Calculated properties

According to optB88-vdW+U, Li₂CuAgO₄ in #25 has a calculated bandgap of 0.00 eV.
According to WC, ZrAu2Al in Fm-3m has a calculated bandgap of 0.00 eV.
At the SG4 level, the (010) surface of Pt3S2Se2Te2 in Cm (7.7 Å film) shows a calculated bandgap of 0.00 eV.
According to HSE03, a (100) slab of CoNi₂Au₃Sn₆ in #12 (12.7 Å film) has a calculated bandgap of 0.00 eV.